First-principles data

HSE06 ΔSCF on r2SCAN geometries predicts that a N–P defect pair (N_i–P_N) in wurtzite gallium nitride (charge +1, atom: N with 1 P at 1.74 Å and 3 Ga at 1.97 to 2.05 Å, 1.7 Å from the defect) (remark: such values missed their lab check) has a N 1s core-level binding energy shift from the defect-free crystal of 0.97 eV.

PBEsol ΔSCF on r2SCAN+rVV10 geometries gives an N atom (in C11H24N3Zr; bonded to H, 2 C and Zr; donating an H bond to O) of reacted ZrCp(NMe2)3 (turned into C11H24N3Zr (with H from the slab, on O)) on (101) face of alpha-cristobalite SiO2 carrying 4.9 hydroxyls per square nanometre as single silanols (adsorbed at a surface density of 0.61 × 10¹⁴ per cm²) (remark: not checked against measurements; other products may be lower) a nitrogen 1s binding energy minus that of nitrogen bonded to 2 carbon atoms and one zirconium atom in gaseous ZrCp(NMe2)3 of 2.60 eV.

r2SCAN ΔSCF gives an O–Mg defect pair (O_N–Mg_Si) in β-silicon nitride (charge -1, on the N site with 3 Si at 1.73 Å, atom: N with 2 Si at 1.65 Å and 1 Mg at 1.93 Å, 1.9 Å from the defect) (remark: such values missed their lab check) a ΔEB(N 1s) relative to the same site in the perfect lattice of -2.14 eV, a ΔEB(N 1s) relative to the perfect-crystal N site average of -2.04 eV, an initial-state component of the nitrogen 1s XPS chemical shift, referenced to the same crystallographic site in the defect-free host of -2.17 eV and a final-state term of the N 1s CLS (referenced to the equivalent site in the defect-free bulk) of 0.03 eV.

HSE06 ΔSCF on r2SCAN+rVV10 geometries gives an N atom (bonded to H and 2 C, and to Hf of the surface; donating an H bond to O) of intact adsorbed HNMe2 on hydroxylated m-HfO2(-111) slab with 2.3 singly coordinated and 2.3 bridge-bonded OH groups per nm² of surface (adsorbed at a surface density of 0.76 × 10¹⁴ per cm²) (remark: not checked against measurements) a core-level N 1s binding-energy shift (relative to N bonded to H and 2 C in gaseous HNMe2) of -0.22 eV.

HSE06 ΔSCF on r2SCAN+rVV10 geometries predicts that an N atom (in C6H16HfN2; bonded to 2 C and Hf; one of 2 alike) of the adsorbed product of the step O-H* + O-Hf(NEtMe)3* → (O)2Hf(NEtMe)2* + HNEtMe (earlier: Hf(NEtMe)4 binds at O-H and loses NEtMe as HNEtMe) on Si(100)-(2×1) with every dimer capped by one OH and one H, the OH groups aligned on one side of the row (adsorbed at a surface density of 0.85 × 10¹⁴ per cm²) (remark: not checked against measurements; the product may have lower forms) has an EB(N 1s) − EB(N 1s of N bonded to 2 C and one Hf in gaseous TEMAH) of -0.46 eV.

HSE06 ΔSCF on r2SCAN+rVV10 geometries predicts that an N atom (in C6H18HfN3; bonded to 2 C and Hf, and to Ga of the surface) of the adsorbed product of the step O-H* + Hf(NMe2)4 → O-Hf(NMe2)3* + HNMe2 on amorphous InGaZnO4 surface with OH at an areal density of 6.9 nm⁻² (adsorbed at a surface density of 0.86 × 10¹⁴ per cm²) (remark: not checked against measurements; one small patch, and a learned potential made the glass; the surface is metastable, as it has a lower form; the product may have lower forms) has a N 1s binding energy shift relative to N bonded to 2 C and one Hf in gas-phase TDMAH of 0.51 eV.

RPBE ΔSCF on r2SCAN+rVV10 geometries gives an N atom (bonded to 2 C and Si) of intact adsorbed SiH3(NiPr2) on bare (0001)-oriented ruthenium surface (adsorbed at a surface density of 0.99 × 10¹⁴ per cm²) (remark: not checked against measurements; at best metastable, as a reacted form is lower) a chemical shift of the nitrogen 1s binding energy relative to nitrogen bound to 2 C and Si in SiH3(NiPr2) vapour, after adding the work function that the surface has before adsorption of -0.49 eV.